Computed values

r²SCAN ΔSCF run on amorphous oxide of Ga and Zn in the atomic ratio 1:1, Zn atom (neighbours O at 1.92, 2.00 and 2.06 Å; H at 1.59 Å; nearest metal Ga at 2.83 Å; 1.59 Å from the defect) at an O vacancy holding two H (charge 0; as two H on metals; the missing O was bonded to 2 Ga and 1 Zn; nearest metals Ga at 1.8 Å, Ga at 1.9 Å, Zn at 2.4 Å, Zn at 2.6 Å and Ga at 3.4 Å) (remark: not checked against measurements; a learned potential made the glass; includes a lasting rearrangement of the glass) finished: XPS chemical shift ΔEb of the Zn 2p level relative to its mean in the defect-free film = 0.49 eV
r²SCAN ΔSCF run on amorphous In-Ga-Zn oxide (In:Ga:Zn = 2:1:3), Zn atom (neighbours O at 1.91, 1.92 and 2.09 Å; H at 1.67 Å; nearest metal Zn at 2.69 Å; 1.67 Å from the defect) at interstitial H (charge -1; as H on metal; nearest metals Zn at 1.7 Å, Zn at 1.7 Å, Zn at 2.5 Å, Zn at 2.7 Å and In at 3.0 Å) (remark: not checked against measurements; a learned potential made the glass; usually not the lowest form at this charge; includes a lasting rearrangement of the glass; without the cell's charged background, about 0.2 eV higher per unit of positive charge) finished: XPS chemical shift ΔEb of the Zn 2p level relative to its mean in the defect-free film = 0.24 eV
LAK ΔSCF on r²SCAN geometries run on amorphous Ga-Zn oxide (Ga:Zn = 1:2), Zn atom (neighbours O at 1.93, 2.18 and 2.36 Å; H at 1.53 Å; nearest metal Zn at 2.83 Å; 1.53 Å from the defect) at an O vacancy holding two H (charge 0; as two H on metals; the missing O was bonded to 1 Ga and 3 Zn; nearest metals Ga at 1.8 Å, Zn at 2.1 Å, Zn at 2.2 Å, Zn at 3.1 Å and Zn at 3.2 Å) (remark: not checked against measurements; a learned potential made the glass; includes a lasting rearrangement of the glass) finished: XPS chemical shift ΔEb of the Zn 2p level relative to its mean in the defect-free film = 0.67 eV
HSE06 ΔSCF on r²SCAN geometries run on ZB gallium arsenide, zinc–hydrogen complex (Zn_Ga–H_i), charge 0, atom: Zn with 1 H at 1.87 Å and 3 As at 2.38 to 2.39 Å, part of the defect (remark: such values missed their lab check, which had only other elements; one k-point can split like atoms by about 0.3 eV) finished: Zn 2p BE shift referenced to the zinc-on-gallium defect with charge -1 = 0.78 eV
r²SCAN ΔSCF run on amorphous oxide of In and Zn in the atomic ratio 1:5, Zn atom (neighbours O at 1.94, 1.97 and 1.97 Å; H at 1.69 Å; nearest metal Zn at 2.90 Å; 1.69 Å from the defect) at two interstitial H from a split H2 (charge 0; as one H on metal and a hydroxyl; the metals nearest to either H are Zn at 1.7 Å, Zn at 1.7 Å, Zn at 2.3 Å, Zn at 2.4 Å and Zn at 2.6 Å) (remark: not checked against measurements; a learned potential made the glass) finished: XPS chemical shift ΔEb of the Zn 2p level relative to its mean in the defect-free film = 0.12 eV
r²SCAN ΔSCF run on amorphous In-Zn oxide (In:Zn = 5:1), Zn atom (neighbours O at 1.96, 2.05, 2.12 and 2.30 Å; H at 1.74 Å; nearest metal Zn at 2.82 Å; 1.74 Å from the defect) at an O vacancy holding one H (charge +1; as H on metal; the missing O was bonded to 2 In and 1 Zn; nearest metals Zn at 1.9 Å, In at 2.2 Å, In at 2.5 Å, Zn at 3.2 Å and In at 3.2 Å) (remark: not checked against measurements; a learned potential made the glass; without the cell's charged background, about 0.2 eV higher per unit of positive charge) finished: XPS chemical shift ΔEb of the Zn 2p level relative to its mean in the defect-free film = 0.48 eV
LAK ΔSCF on r²SCAN geometries run on amorphous multicomponent oxide with In, Ga and Zn cations in a mole ratio of 1:2:1, Zn atom (with a share of the trapped electrons; neighbours O at 1.93, 2.00 and 2.05 Å; nearest metal Zn at 2.53 Å; 3.89 Å from the defect) at interstitial H (charge -1; as a hydroxyl; nearest metals Ga at 2.5 Å, In at 2.7 Å, In at 3.0 Å, Ga at 3.1 Å and Zn at 3.1 Å) (remark: not checked against measurements; a learned potential made the glass; it may ionize in a larger cell; metals trap two of the electrons, and in HSE06 such forms are almost never as stable as charge +1; without the cell's charged background, about 0.2 eV higher per unit of positive charge) finished: XPS chemical shift ΔEb of the Zn 2p level relative to its mean in the defect-free film = -0.68 eV
LAK ΔSCF on r²SCAN geometries run on amorphous In-Zn oxide (In:Zn = 2:1), Zn atom (neighbours O at 1.94, 1.96, 2.06 and 2.10 Å; nearest metal Zn at 2.93 Å; 3.77 Å from the defect) at interstitial H (charge +1; as a hydroxyl; nearest metals Zn at 2.4 Å, In at 2.5 Å, Zn at 2.5 Å, In at 2.9 Å and Zn at 3.1 Å) (remark: not checked against measurements; a learned potential made the glass; without the cell's charged background, about 0.2 eV higher per unit of positive charge) finished: XPS chemical shift ΔEb of the Zn 2p level relative to its mean in the defect-free film = 0.30 eV
r²SCAN ΔSCF run on amorphous Ga-Zn oxide (Ga:Zn = 1:5), Zn atom (neighbours O at 1.92, 2.05 and 2.12 Å; H at 1.63 Å; nearest metal Zn at 2.95 Å; 1.63 Å from the defect) at an O vacancy holding one H (charge +1; as H on metal; the missing O was bonded to 4 Zn; nearest metals Zn at 1.8 Å, Zn at 1.9 Å, Zn at 2.6 Å, Zn at 2.7 Å and Zn at 3.1 Å) (remark: not checked against measurements; a learned potential made the glass; without the cell's charged background, about 0.2 eV higher per unit of positive charge) finished: XPS chemical shift ΔEb of the Zn 2p level relative to its mean in the defect-free film = 0.77 eV
r²SCAN ΔSCF run on amorphous oxide of In and Zn in the atomic ratio 1:2, Zn atom (with a share of the trapped electrons; neighbours O at 1.90, 1.93, 1.96 and 2.20 Å; nearest metal Zn at 2.92 Å; 2.23 Å from the defect) at an O vacancy (charge 0; the missing O was bonded to 2 In and 2 Zn; nearest metals Zn at 2.1 Å, Zn at 2.2 Å, In at 2.3 Å, In at 2.6 Å and Zn at 3.3 Å) (remark: not checked against measurements; a learned potential made the glass) finished: XPS chemical shift ΔEb of the Zn 2p level relative to its mean in the defect-free film = 0.07 eV
HSE06 ΔSCF on r²SCAN geometries run on amorphous In-Ga-Zn oxide (In:Ga:Zn = 5:1:6), Zn atom (neighbours O at 2.00, 2.01, 2.09 and 2.21 Å; H at 1.71 Å; nearest metal Zn at 2.85 Å; 1.71 Å from the defect) at interstitial H (charge -1; as H on metal; nearest metals Zn at 1.7 Å, In at 1.9 Å, Zn at 2.2 Å, Zn at 3.3 Å and Zn at 3.3 Å) (remark: not checked against measurements; a learned potential made the glass; usually not the lowest form at this charge; without the cell's charged background, about 0.2 eV higher per unit of positive charge) finished: XPS chemical shift ΔEb of the Zn 2p level relative to its mean in the defect-free film = 0.03 eV
PBEsol ΔSCF on HSE06 geometries run on amorphous Al2O3 film on amorphous InGaZnO4, Zn atom (bonded to 4 O at 1.83 to 2.08 Å; 4.0 Å from the defect's centre; 2.4 Å into the amorphous InGaZnO4 from the interface) at C on O's site with added H (charge +7; 4.6 Å into the amorphous InGaZnO4 from the interface) in a stack (remark: atoms' shifts narrowly missed their lab check; one small model of the interface; includes a wider rearrangement of the stack; an unsure alignment; atoms move off their sites) finished: ΔEB(Zn 2p) relative to the same atom in the defect-free system = 1.05 eV, ΔEB^initial(Zn 2p) vs. the same atom without the defect = 1.10 eV, final-state contribution to the Zn 2p core-level shift relative to the same atom without the defect = -0.05 eV